Simulation summary

| Compound | Symmetry | Case | Functional | Remark | Surface energy [J/m²] |
|---|---|---|---|---|---|
| Sr₂SbBr (001) surface | I4₁/amd, tetragonal | thickness t = 10.0 Å | DFT (PBEsol) | - | 0.34 |
| B4PAs2Sb | Cm | (010) surface, 8.5 Å film | PET-MAD-S 1.6 (machine-learned potential) | - | 1.51 |
| Sc₃Ru₂Ir (101̄0) surface | P3̄m1, trigonal | thickness t = 7.8 Å | MS-PBEl | doubtful: it includes the strain energy of another functional's geometry | 2.28 |
| Ti₆AuGa₅ (001) surface | Immm, orthorhombic | thickness t = 5.9 Å | PET-MAD-S 1.6 (machine-learned potential) | - | 1.77 |